A sheet of WSTe (two layers, parallel, S over Te) was studied in PBE+D3(BJ) (remark: doubtful), where its ionization potential (IP) equals 3.1 eV.
TaNb5C6 (P-62m) was studied in r2SCAN, where its volume equals 11 A^3/atom.